Simulation summary

Mg2ScO2(BO3) in Pbam by DFT (r2SCAN) => valence-band separation E_v1 − E_v2 0.00 eV
scheelite-type CaMoO4 in I41/a by DFT (r2SCAN) => valence-band separation E_v1 − E_v2 0.00 eV
Tl2CeCu2S4 in C2/m by DFT (r2SCAN) => valence-band separation E_v1 − E_v2 0.15 eV
CaCdPH in P63mc by DFT (r2SCAN) => valence-band separation E_v1 − E_v2 0.18 eV
Cs2LiAu3F12 in R-3 by DFT (r2SCAN) => valence-band separation E_v1 − E_v2 0.00 eV
Fr2TbAgBr6 in Fm-3m by r²SCAN+rVV10 => valence-band separation E_v1 − E_v2 0.00 eV
Pr4NdN5 in I4 by DFT (r2SCAN) => valence-band separation E_v1 − E_v2 0.00 eV
AlAs in P42/mnm by DFT (r2SCAN) => valence-band separation E_v1 − E_v2 0.00 eV
Zr3Ni4As4 in I-42m by DFT (r2SCAN) => valence-band separation E_v1 − E_v2 0.00 eV
RbCuTe in C2/m by r²SCAN+rVV10 => valence-band separation E_v1 − E_v2 0.76 eV
C18H22I2N2O7 in C2 by r²SCAN+rVV10 => valence-band separation E_v1 − E_v2 0.00 eV
FrNa5As2 in Immm by r²SCAN+rVV10 => valence-band separation E_v1 − E_v2 0.00 eV
NHS2O4F2 in P21 by r²SCAN+rVV10 => valence-band separation E_v1 − E_v2 0.00 eV
SeO2 in Cc by r²SCAN+rVV10 => valence-band separation E_v1 − E_v2 0.20 eV
C7H3Cl2NO4 in P-1 by r²SCAN+rVV10 => valence-band separation E_v1 − E_v2 0.02 eV
Mg3CdTe4 in P-4m2 by r²SCAN+rVV10 => valence-band separation E_v1 − E_v2 0.00 eV
KAcS2 in R-3m by r²SCAN+rVV10 => valence-band separation E_v1 − E_v2 0.00 eV
BaCa2MgTe4 in Cmcm by r²SCAN+rVV10 => valence-band separation E_v1 − E_v2 0.07 eV
YSc3Se6 in P21/m by DFT (r2SCAN) => valence-band separation E_v1 − E_v2 0.33 eV
CaPtTeO6 in P-31c by DFT (r2SCAN) => valence-band separation E_v1 − E_v2 0.00 eV
C24H16N2 in P-1 by r²SCAN+rVV10 => valence-band separation E_v1 − E_v2 0.40 eV
Rb2CeSnS4 in P2/m by r²SCAN+rVV10 => valence-band separation E_v1 − E_v2 1.38 eV
NaAcCd2O4 in I4/mmm by DFT (r2SCAN) => valence-band separation E_v1 − E_v2 0.00 eV
SrLaAgS3 in C2/m by r²SCAN+rVV10 => valence-band separation E_v1 − E_v2 0.39 eV
Na2Se2 in P63/mmc by r²SCAN+rVV10 => valence-band separation E_v1 − E_v2 0.00 eV
cinnabar (HgS) in P3221 by r²SCAN+rVV10 => valence-band separation E_v1 − E_v2 0.00 eV
SrHf7O15 in P1 by DFT (r2SCAN) => valence-band separation E_v1 − E_v2 0.05 eV
Rb2PtF4 in P4/mmm by DFT (r2SCAN) => valence-band separation E_v1 − E_v2 0.38 eV
Mg2ICl3 in P-3m1 by r²SCAN+rVV10 => valence-band separation E_v1 − E_v2 0.00 eV
Zn4Ta2O9 in Pbcn by DFT (r2SCAN) => valence-band separation E_v1 − E_v2 0.02 eV
NaRaH3 in Pm-3m by DFT (r2SCAN) => valence-band separation E_v1 − E_v2 1.12 eV
Rb2AuTaS4 in Fddd by r²SCAN+rVV10 => valence-band separation E_v1 − E_v2 0.34 eV